DFT results

PBEsol gives NbMoPt4 in Pmmm a calculated band gap E$_{g}$ of 0.00 eV.

r²SCAN predicts that CuIr$_{3}$ in Cmmm, No. 65 (under uniaxial strain of +1.2% in the [100] direction) has a near-Fermi-level density of states (DOS, window half-width ≈ 0.2 eV) of 1.484 states/eV per atom, an average band velocity magnitude at E$_{F}$ of 3.244 10⁵ m/s, a total energy per atom referenced to zero strain of 1.980 meV per atom and a σ$_{uniaxial}$ (tensile > 0) of 3.839 GPa.

MEAM (force field) gives cubic titanium trialuminide (remark: without LO-TO splitting) a highest phonon wavenumber at q = 0 (without LO–TO splitting) of 373 cm⁻¹.

LDA gives CeHCl$_{2}$ in P6$_{3}$/mmc, No. 194 a magnetic moment of 0.25 μB/atom.

PET-MAD-S 1.6 (machine-learned potential) gives ScGaN2 in Pmc21 an average volume per atom of 12.8 Å3/atom.

HSE06 gives Cr$_{2}$Ga in I4/mmm, No. 139 a lowest zone-center optical phonon frequency (negative if imaginary) of 212.7 cm⁻¹.

PBEsol predicts that Pd$_{2}$NiSn in P4/mmm, No. 123 has an elastic constant C$_{13}$ of 142.6 GPa, an elastic constant C$_{33}$ of 258.8 GPa, an elastic constant C$_{44}$ of 84.58 GPa, an intraband plasma frequency ω$_{p}$ (isotropic average) of 1.534 eV, an in-plane Drude plasma frequency of 1.461 eV and a Drude plasma frequency for light polarized along c of 1.669 eV.

HSE06 predicts that LaAgAu3In in R3m has an average volume per atom of 21.3 Å3/atom.